Calculations on a thin (010)-oriented layer of Sc$_{6}$SiSe$_{5}$ (about 12 Å thick ({110} on the underlying cubic axes), with Fe for the outermost Sc) with HSE06 yield a net spin moment of 0.5 μB/atom. Calculations on the (110) ZrNb$_{4}$Mn$_{5}$ surface [P4/mmm, no. 123] (4.3 Å film) with r2SCAN yield a net spin moment of 0.9 μB/atom. Calculations on MnAg$_{8}$ [I4/mmm, no. 139] with r2SCAN yield a net spin moment of 0.5 μB/atom. With TM, we obtain for MoWCo3Pt4 [Cm] a net spin moment of 0.4 μB/atom.